r²SCAN predicts that a lithium interstitial defect in corundum-type Ga$_2$O$_3$ (charge +1) has a distance from Li to O (the 6 nearest O) of 2.02 Å, a stretching force constant between Li and O (the 6 nearest O) of 0.6 eV/Å², a distance from Li to Ga (the 2 nearest Ga) of 2.21 Å and a stretching force constant between Li and Ga (the 2 nearest Ga) of 5.9 eV/Å². r²SCAN gives Li on Sn's site in rutile SnO2 [P42/mnm] (charge -3) a distance from Li to O (the 2 nearest O) of 2.10 Å, a stretching force constant between Li and O (the 2 nearest O) of 0.3 eV/Å², a distance from Li to O (the 3rd to 6th nearest O) of 2.14 Å and a stretching force constant between Li and O (the 3rd to 6th nearest O) of -0.1 eV/Å². GGA-PBEsol gives substitutional lithium on the hafnium site in monoclinic HfO$_2$ (charge -3) a distance from Li to O (the 7th nearest O) of 2.56 Å. r²SCAN gives substitutional lithium on the gallium site in rhombohedral ZnInGaO$_4$ [R3m] (ordered model, charge -2) a distance from Li to O (the 3 nearest O) of 2.01 Å, a stretching force constant between Li and O (the 3 nearest O) of 1.0 eV/Å², a distance from Li to O (the 4th nearest O) of 2.03 Å, a stretching force constant between Li and O (the 4th nearest O) of 0.7 eV/Å², a distance from Li to O (the 5th nearest O) of 2.19 Å and a stretching force constant between Li and O (the 5th nearest O) of -0.4 eV/Å². r²SCAN gives a lithium interstitial defect in B1 MgO (charge +1) a distance from Li to O (the 4 nearest O) of 1.78 Å, a stretching force constant between Li and O (the 4 nearest O) of 5.8 eV/Å², a distance from Li to Mg (the 4 nearest Mg) of 2.06 Å and a stretching force constant between Li and Mg (the 4 nearest Mg) of 5.8 eV/Å².